DFT results

Calculations on C4NbSi2W (P3m1, No. 156) with r2SCAN+SOC yield a computed band gap of 0.0 eV.

Calculations on Ba3SrPb2S8 (barium strontium lead sulfide) (C2, No. 5) with HSE06 yield a formation energy per atom of -1.4 eV/atom.

With PET-OMat-S (machine-learned potential), we obtain for LiInTe2 (lithium indium telluride) (P-3m1, No. 164) (uniaxially strained by -1.5% along [11-20]) a wavenumber of the lowest-lying optical phonon at the Brillouin zone centre (negative if imaginary) of 74.04 1/cm.

Calculations on the Ir-Ni compound Ir2Ni (Immm, No. 71) with PBEsol (remark: without LO-TO splitting) yield a top zone-centre optical mode of 223 1/cm.

With HSE06, we obtain for K2AuCoO4 (potassium gold cobalt oxide) (Pm, No. 6) a cell length a of 5.716 Å, a b of 4.436 Å, a unit cell dimension c of 11.85 Å, a density ρ of 4.398 g cm⁻³ and an average nearest-neighbor distance of 2.058 Å.

Calculations on B19 IrW (Pmma, No. 51) (biaxially strained by +1.5% in the (100) plane, cell otherwise fixed) with HSE06 yield a near-Fermi-level density of states (DOS, window half-width ≈ 0.2 eV) of 0.505 states/eV per atom, a mean magnitude of the group velocity on the Fermi surface of 6.215 10⁵ m/s, an elastic strain energy of 17.32 meV per atom and an average in-plane stress (σ_xx + σ_yy)/2 (tensile > 0) of 11.92 GPa.

With PBEsol, we obtain for NO2PbSb (Ima2, No. 46) (remark: doubtful) a direction-averaged optical dielectric constant of 12.47 and a static refractive index n(0) averaged over directions of 3.532.

Calculations on As3Ga2In2Sb (Amm2, No. 38) with HSE06 yield a polycrystalline shear modulus in the Voigt-Reuss-Hill approximation of 33.40 GPa, a Hill-averaged Young's modulus of 84.09 GPa, a ν_VRH of 0.259, a H_V (empirical estimate) of 5.043 GPa, a longitudinal wave speed c_L in a polycrystal of 4.333 km s⁻¹ and a transverse acoustic velocity v_T in polycrystalline form of 2.472 km s⁻¹.

With r2SCAN, we obtain for Zr2RuVN4 (P3m1) (on the lattice of Zr2NbVN4) a near-Fermi-level density of states (DOS, window half-width ≈ 0.2 eV) of 0.553 states/eV per atom.

With PBEsol, we obtain for K3TlBr4 (potassium thallium bromide) (Pm-3m, No. 221) a harmonic mean of the directional hole effective masses of 0.348 m_0, a polycrystalline shear modulus in the Voigt-Reuss-Hill approximation of 7.93 GPa, a Hill-averaged Young's modulus of 20.58 GPa, a maximum zone-centre vibrational frequency of the computational cell of 121.1 1/cm, a KBr–TlBr mixing energy (Fm-3m endmembers as reference) of -5.084 meV per atom and a ν_VRH of 0.298.

Calculations on F6GeSr (Fm-3m, No. 225) (under biaxial strain of +2.4% in the (111) plane) with HSE06 yield a computed direct band gap of 8.596 eV, an elastic strain energy of 2.611 meV per atom and an average in-plane stress (σ_xx + σ_yy)/2 (tensile > 0) of 0.947 GPa.

Calculations on the La-Ti-Cu-Ga compound LaTiCu2Ga (I-4m2, No. 119) with HSE06 yield a formation energy per atom of -0.2 eV/atom.